Simulation summary

Within r2SCAN, an O atom (bonded to 2 In and 2 Zn; 3.78 Å from the defect) at an O vacancy holding one H (charge -1; as H on metal; the missing O was bonded to 1 In and 2 Zn; nearest metals In at 1.7 Å, Zn at 1.8 Å, Zn at 1.9 Å, Zn at 2.5 Å and Zn at 3.2 Å) in amorphous InGaZnO4 with a low mass density of 5.24 g cm⁻³ (remark: not checked against measurements; a learned potential made the glass; metals trap two of the electrons, and in HSE06 such forms are almost never as stable as charge +1; without the cell's charged background, about 0.2 eV higher per unit of positive charge; with the core hole its sign may differ) is found to have an O 1s binding energy shift without final-state effects, relative to the O average in the defect-free film of -0.58 eV and an O 1s BE shift (initial state only, same atom, defective minus pristine) of -0.13 eV.